{"compound": "amorphous SiO2 with 4.1 OH per nm²", "system": "reaction [C2H3O2]* + MoO2Cl2 → Cl* + [C2H3O2]MoO2Cl at a full inhibitor layer of acetic acid (bound by AcOH + OH* → C2H3O2* + H2O; 3.4 per nm²), 1.45 nm² cell", "method": "HSE06-D3(BJ)//r2SCAN+rVV10", "remark": "not checked against measurements; one patch of a glass that a learned potential made; the by-product is still bonded; the slab has a lower form", "reaction energy ΔE_r from isolated reactants to the intermediate before by-product release [eV]": 0.26}
{"compound": "surface reaction TiHF_ads → TiF_ads + H_ads on TiN(100), N/Ti termination", "method": "rev-vdW-DF2", "remark": "this method puts whole depositions too far uphill", "Δ_rE for separately adsorbed species [eV]": 1.27}
{"compound": "c-[CH(O)CHCHCHCHCH]* + O* → c-[CCH(O)CHCHCHCH]* + OH* on Mo(111)", "method": "rev-vdW-DF2", "remark": "not checked against measurements", "Δ_rE for separately adsorbed species [eV]": 0.38}
{"compound": "amorphous HfO2 with 6.7 OH/nm²", "system": "reaction O-[C4H12NSi]* + HfCp(NMe2)3 → O-Hf(C5H5)(NMe2)2* + [C4H12NSi]NMe2 (HfCp(NMe2)3 = (cyclopentadienyl)tris(dimethylamido)hafnium) at a full inhibitor layer of bis(dimethylamino)dimethylsilane (bound by SiMe2(NMe2)2 + H* → SiC4H12N* + C2H7N; 1.7 per nm²), less one molecule per cell,, 1.19 nm² cell", "method": "ωB97M-V//r2SCAN+rVV10", "remark": "not checked against measurements; one patch of a glass that a learned potential made", "final-state energy with products adsorbed, relative to reactants at infinite separation [eV]": -1.35, "reaction energy from the separated reactants to the separated products [eV]": 0.01}
{"compound": "clean Cu(111)", "system": "reaction [C2F3O2]* + HfCl4 → Cl* + [C2F3O2]HfCl3* at a full inhibitor layer of CF3COOH (bound by CF3COOH → C2O2F3* + ½ H2; 6.1 per nm²), 1.48 nm² cell", "method": "optB88-vdW//r2SCAN+rVV10", "remark": "not checked against measurements; a chelated product may be lower", "final-state energy with products adsorbed, relative to reactants at infinite separation [eV]": -0.33}
{"compound": "dissociation of MoO2(HBr)(NH2)Br* into MoO2(NH2)Br* and HBr* on Mo/N-terminated β-Mo2N(001)", "method": "rev-vdW-DF2", "remark": "this method puts whole depositions too far uphill", "Δ_rE for separately adsorbed species [eV]": -0.25}
{"compound": "amorphous Si2N2O with 1.7 NH2, 3.4 OH and 3.4 NH per nm²", "system": "reaction N-H* + Si2H6 → N-SiH2(SiH3)* + H2, 1.18 nm² cell", "method": "optB88-vdW//r2SCAN+rVV10", "remark": "not checked against measurements; its edge-sharing tetrahedra may be unusually reactive; one patch of a glass that a learned potential made; the slab has a lower form", "final-state energy with products adsorbed, relative to reactants at infinite separation [eV]": -0.51, "reaction energy from the separated reactants to the separated products [eV]": -0.54}
{"compound": "the reaction CH3CH(CH3)NCH(O)CHNCH(CH3)CH3* → CH3CH(CH3)NCHCHO* + CH3CH(CH3)N* on Ni(111)", "method": "r2SCAN+rVV10//rev-vdW-DF2", "remark": "not checked against measurements", "Δ_rE for separately adsorbed species [eV]": -0.97}
{"compound": "amorphous Si3N4 with 4.3×10¹⁴ cm⁻² NH2 and 4.3×10¹⁴ cm⁻² NH", "system": "reaction WF6 → WF5* + F* at a full inhibitor layer of acetylacetone (enol) (bound by Hacac + NH2* → C5H7O2* + NH3; 3.4 per nm²), less one molecule per cell,, 1.16 nm² cell", "method": "rev-vdW-DF2//r2SCAN+rVV10", "remark": "not checked against measurements; a product has no bond to the surface, and might desorb; a surface atom is drawn up, over an unknown barrier; its edge-sharing tetrahedra may be unusually reactive; one patch of a glass that a learned potential made; the slab has a lower form", "final-state energy with products adsorbed, relative to reactants at infinite separation [eV]": -1.07}
{"compound": "amorphous WO3 with 4.1 OH/nm² (model of the native oxide on W)", "system": "reaction O-H* + RuCp2 → O-Ru(C5H5)* + CpH (RuCp2 = bis(cyclopentadienyl)ruthenium), 1.46 nm² cell", "method": "rev-vdW-DF2//r2SCAN+rVV10", "remark": "not checked against measurements; one patch of a glass that a learned potential made", "final-state energy with products adsorbed, relative to reactants at infinite separation [eV]": 0.01}
{"compound": "4H-SiC(0001), with one H on each top Si atom", "system": "reaction RuO4 → RuO3(H)* + O(H)* (in which its Ru-O bond parts, with what it took from the surface in brackets), 0.98 nm² cell", "method": "optB88-vdW//r2SCAN+rVV10", "remark": "not checked against measurements; a structure isn't fully relaxed; on the hexagonally stacked one of this polytype's two terraces", "final-state energy with products adsorbed, relative to reactants at infinite separation [eV]": -4.28}
{"compound": "reaction NbI5* + Si* → NbI4* + SiI* on Si-terminated NbSi2(10-12)", "method": "rev-vdW-DF2", "remark": "this method puts whole depositions too far uphill; the surface itself rearranges; a pose with a barely broken bond is lower", "Δ_rE for separately adsorbed species [eV]": -1.19}
{"compound": "SiCl2N(CH3)2* decomposition to N(CH3)2* + SiCl2* on an Si-terminated PtSi(011) slab with axes labelled so that b < a < c", "method": "optB88-vdW//rev-vdW-DF2", "remark": "not checked against measurements", "Δ_rE for separately adsorbed species [eV]": 0.08}
{"compound": "a-CaMgSi2O6", "system": "reaction Mg-O + H2O → Mg-OH + H-O of one molecule with one Mg-O bond, mean over 3 typical bonds", "method": "r2SCAN on r2SCAN+rVV10 geometries", "remark": "the same calculation in r2SCAN+rVV10 missed its lab check on reaction energies; a learned potential made the glass; the search is unsure in glasses with a metal; at some sites the attacked bond doesn't fully break", "Δ_rE relative to the infinitely separated molecule and glass, negative if exoergic [eV]": 0.72}
{"compound": "otherwise adsorbate-free Si(001)-(2×1)", "system": "reaction AsHC(CH3)3* → AsH* + H* + CH2C(CH3)2(g) (β-hydride elimination; the group's β H atom goes to a surface Si atom that is two bonds from its site) at the two atoms of one dimer (Si-AsHC(CH3)3 and Si-H), 2.36 nm² cell", "method": "RPBE//r2SCAN+rVV10", "remark": "not checked against measurements; a bare dimer is flat rather than buckled in some state", "net reaction energy to the desorbed, separated products [eV]": 0.38, "reaction energy with products still adsorbed [eV]": 0.55, "energy of desorption of the gaseous product [eV]": -0.18}
{"compound": "surface reaction Hf(NH2)I4_ads → Hf(NH)I4_ads + H_ads on HfN(100), Hf/N termination", "method": "rev-vdW-DF2", "remark": "this method puts whole depositions too far uphill; the program warned about an electronic state", "Δ_rE for separately adsorbed species [eV]": -0.24}